First-principles data

Compound & Symmetry & Case & Method & Remark & Result \\
\hline
SrHfO3 with the perovskite structure & - & orthorhombic Pnma film, (001) epitaxy, isotropic in-plane strain 0% & DFT (PBEsol) & not checked against measurements & lowest optical phonon frequency at q = 0 (20-atom cell, no non-analytic correction) 85 cm^-1; frequency of the hardest optical Γ mode in the 20-atom cell with no LO-TO correction 809 cm^-1 \\
dissociative electron capture by gaseous TiF2(NH3) to give TiF(NH3)⁻ and atomic fluorine & - & - & ωB97M-V//ωB97X-D3(BJ) & not checked against measurements & thermodynamic threshold energy at 0 K 6.18 eV \\
nonpolar orthorhombic Pbcn polymorph of HfO2 in which Al occupies 6.25% and Ce occupies 3.12% of the metal sites while vacancies on 1.56% of the O sites maintain electroneutrality & - & stress-free, Hf29Al2CeO63 SQS supercell, one configuration & r2SCAN+rVV10 & - & average Bader charge of Al 2.59 e; average Bader charge of Hf 2.73 e; average Bader charge of Ce 2.41 e; average Bader charge of O -1.38 e \\
amorphous In-Ga-Zn oxide (In:Ga:Zn = 1:1:4) & - & Ga atom (bonded to 4 O; 2.42 Å from the defect) at an O vacancy (charge +2; the missing O was bonded to 1 Ga and 3 Zn; nearest metals Zn at 2.2 Å, Zn at 2.4 Å, Ga at 2.4 Å, Zn at 2.6 Å and Ga at 3.1 Å) & LAK on r2SCAN geometries & such values missed their lab check; a learned potential made the glass & ⁷¹Ga C_Q 24.1 MHz \\
aqueous cleavage of the B-N bond of B(OH)2-NHBH2 (a cluster model of boron nitride) by water (helped by H3PO4) & - & associative pathway, 3 additional explicit waters, etchant concentration 1 mol/L & LC-ωPBE-D3(BJ)/SMD//B3LYP-D4 & this method missed its lab check & effective activation Gibbs energy at 25 °C (maximum rise above the lowest preceding minimum, reactants included) 74.3 kJ mol⁻¹; log10 k (Eyring, per bond, k in s⁻¹, 25 °C, 1 M etchant) -0.2 \\
zinc-blende SiGe & F-43m & vacancy of Si, an ordered alloy, charge -2, spin 1, about C3v symmetry, nucleus: Si with 4 Ge at 2.40 to 2.44 Å, 4.45 Å from the atom with the most spin, mean of 3 alike & PBEsol on HSE06 geometries & the ground state is unsure; rough, as it's sensitive to the k-mesh; the isotropic part lacks core polarization & ²⁹Si Fermi contact term -4.09 MHz; A_dip(²⁹Si) (A∥ = A_iso + 2A_dip) -1.04 MHz \\
Pt(110) surface carrying 6.9 adsorbed chlorine atoms per nm², with no termination before adsorption & - & surface area of 0.87 nm² per cell & RPBE//r2SCAN+rVV10 & its electronic state is in doubt; r2SCAN+rVV10 missed its lab check on level shifts; r2SCAN+rVV10's magnetism here may be an artefact & electronic work function 6.02 eV; change in work function from the unmodified surface 0.90 eV \\
bare W(110) slab & - & bis(ethylbenzene)molybdenum adsorbed on a full inhibitor layer of acetylacetone (enol) (bound by Hacac → C5H7O2* + ½ H2; 2.7 per nm²), less one molecule per cell,, A = 1.48 nm² per cell & r2SCAN+rVV10 & - & shortest H–W distance between the molecule and the surface (H in the molecule, W in the surface) 1.94 angstrom; shortest C–W distance between the molecule and the surface (C in the molecule, W in the surface) 2.31 angstrom; vertical distance of the precursor's Mo above the undisturbed layer's highest heavy atom 0.9 angstrom; Bader charge of the adsorbate -0.49 e \\